We ran r2SCAN+U on KCrO2 (P6_3/mmc) and found that its max. atomic-sphere spin moment m_s is 2.47 Bohr magnetons and its altermagnetic stabilisation energy, min E_other − min E_AM is -0.3 meV per magnetic atom.

When Ni6IrZn3 (P21/m) is calculated with r²SCAN, the ⟨V_Bader⟩(Ni) is 11.1 Å³, the ⟨V_Bader⟩(Ir) is 15.5 Å³ and the ⟨V_Bader⟩(Zn) is 11.0 Å³.

When La2ScS3 (P-3m1) is calculated with r²SCAN, the electron occupation of the 5d subshell per lanthanum atom is 2.1, the electron occupation of the 4f subshell per lanthanum atom is 0.2, the La 4f-band center vs. E_F (occupied states) is -2.46 eV, the electron occupation of the 3d subshell per scandium atom is 1.8, the Sc 3d-band center vs. E_F (occupied states) is -3.33 eV and the electron occupation of the 3p subshell per sulfur atom is 4.6.

When GdCo2B2C (I4/mmm) is calculated with r²SCAN, the average Gd Bader charge is 1.73 e, the average Co Bader charge is -0.02 e, the average B Bader charge is 0.35 e and the average C Bader charge is -2.39 e.